Computed values

formula; symmetry; system; method; remark; result
YVO4; I41/amd; carriers: electrons, per-atom: 0.05; DFT (PBEsol); -; "superconducting temperature with 0.05 electrons per atom 0.0 K; superconducting temperature by anisotropic theory with 0.05 electrons per atom 0.0 K; electron-phonon coupling λ with 0.05 electrons per atom 0.060; logarithmic mean energy of the phonons that couple with 0.05 electrons per atom 32.0 meV"
monoclinic In2Te2Se; No. 9; -; r2SCAN meta-GGA; -; electronic permittivity by r2SCAN 8.08
Ba2AuIn5; Cmcm; -; isotropic Eliashberg theory in r2SCAN; -; superconducting temperature by isotropic Eliashberg theory 0.2 K
RaZnBi2; I4/mmm; -; r2SCAN+rVV10; -; volume 33.4 Å³ per atom
RhCu2Ga7; P4/mnc; (111) surface; r2SCAN meta-GGA; -; work function 4.28 eV
CuCr2O4; I41/amd; temperature: 300, grain: 20, mass of: Cu, mass: 24.0; Boltzmann equation in the hybrid HSE06, with Cu's mass set to 24; without scattering by spins; "mean lattice thermal conductivity at 300 K by the Boltzmann equation in HSE06, with one element's mass changed 9.62 W/(m K); lattice thermal conductivity in its best direction at 300 K by the Boltzmann equation in HSE06, with one element's mass changed 10.60 W/(m K); lattice thermal conductivity in its worst direction at 300 K by the Boltzmann equation in HSE06, with one element's mass changed 7.66 W/(m K); ratio of the best direction's lattice thermal conductivity to the worst's at 300 K by the Boltzmann equation in HSE06, with one element's mass changed 1.38; mean lattice thermal conductivity with one isotope of each element at 300 K by the Boltzmann equation in HSE06, with one element's mass changed 9.65 W/(m K); lattice thermal conductivity along a at 300 K by the Boltzmann equation in HSE06, with one element's mass changed 10.60 W/(m K)"
orthorhombic MgAl2S4 (magnesium thioaluminate); No. 62; -; DD-r2SCANH; -; excess of the least direct gap over the band gap by DD-r2SCANH 0.01 eV
rhombohedral Li4BaP2; No. 166; -; HSE06 hybrid DFT; -; calculated least direct gap 2.00 eV
monoclinic Li8CdTl3; No. 8; -; Ziman's formula (on r2SCAN's electron-phonon coupling, with PBEsol's spin-orbit correction); -; rise of the phonon-limited resistivity with temperature at 300 K in r2SCAN, with any correction for spin-orbit coupling 0.360 % per K
(110) tetragonal LaRh3P surface; No. 99; -; r2SCAN meta-GGA; -; work function 3.91 eV
monoclinic YMoN3; No. 15; -; r2SCAN meta-GGA; -; "density 5.06 g/cm³; energy above competing phases -63 meV/atom; cohesive energy 5.93 eV/atom"
orthorhombic Pr2Rh2Cu; No. 64; -; DFT (PBEsol); -; "density 9.03 g/cm³; energy above competing phases -17 meV/atom; states at Fermi level 0.61 per eV per atom"
monoclinic SrMg3Ga; No. 11; -; anisotropic Eliashberg theory in r2SCAN; -; superconducting temperature by anisotropic Eliashberg theory in r2SCAN, with any correction for spin-orbit coupling 0.0 K
triclinic Sc4Al4O11; No. 1; temperature: 300, grain: 20, mass of: Sc, mass: 88.9; Boltzmann equation in r2SCAN, with Sc's mass set to 88.9; -; "share of the lattice thermal conductivity that is tunnelling between modes at 300 K by the Boltzmann equation in r2SCAN, with one element's mass changed 7.25 %; share of the heat-carrying phonons' scattering that is by four-phonon collisions at 300 K by the Boltzmann equation in r2SCAN, with one element's mass changed 6.1 %; free path beyond which half of the heat is carried at 300 K by the Boltzmann equation in r2SCAN, with one element's mass changed 77.8 nm; lattice thermal conductivity along a at 300 K by the Boltzmann equation in r2SCAN, with one element's mass changed 8.62 W/(m K); lattice thermal conductivity along b at 300 K by the Boltzmann equation in r2SCAN, with one element's mass changed 8.50 W/(m K); lattice thermal conductivity along c at 300 K by the Boltzmann equation in r2SCAN, with one element's mass changed 7.81 W/(m K)"
cubic Ga4GeTe3; No. 221; -; r2SCAN+rVV10; -; bulk modulus 59 GPa
Mn2Co4GaGe; R-3m; -; r2SCAN+DMFT at 600 K with a fixed double counting; -; "resistivity's change with a tenth of the assumed scattering rate 21 %; paramagnet's power factor at 600 K by DMFT 0.4 μW/(cm K²); paramagnet's electronic thermal conductivity at 600 K by DMFT 8.8 W/(m K)"
Gd3YO6; R-3; temperature: 300; Boltzmann equation in PET-OMat, on a structure that the potential relaxed and DFT didn't; -; "mean width of the phonons, as a share of their frequency, at 300 K by the Boltzmann equation in a learned potential 2.13 %; share of the lattice thermal conductivity that is tunnelling between modes at 300 K by the Boltzmann equation in a learned potential 5.66 %; share of the heat-carrying phonons' scattering that is by four-phonon collisions at 300 K by the Boltzmann equation in a learned potential 2.9 %; free path beyond which half of the heat is carried at 300 K by the Boltzmann equation in a learned potential 79.4 nm"
orthorhombic Th2Se3 (thorium sesquiselenide); No. 62; -; r2SCAN meta-GGA; the magnetic order is undecided; net moment 0.05 μB per atom
orthorhombic Er3RuC4; No. 71; -; r2SCAN meta-GGA; -; "width of the hyperbolic range of photon energy 0.00 eV; chroma C* 6; lightness L* 69; redness a* 3; yellowness b* -5; least plasma energy over polarisations 2.20 eV"
hexagonal Hf6NiTe2; No. 189; -; r2SCAN meta-GGA; -; volume 20.4 Å³ per atom
(210) cubic Y3AlN surface; No. 221; -; r2SCAN meta-GGA; -; surface energy 1.53 J/m²
(21-30) D019 Ni3In surface; -; -; r2SCAN meta-GGA; -; work function 4.26 eV
orthorhombic CaLaGe2; No. 38; -; r2SCAN, for the best-conducting or the mean polarisation; above a zero of ε1 at 0.84 eV that is too damped to count; energy of the lowest plasmon for the best-conducting or the mean polarisation 12.92 eV
cementite-type Pd3P; -; -; DFT (PBEsol); -; bulk modulus 184 GPa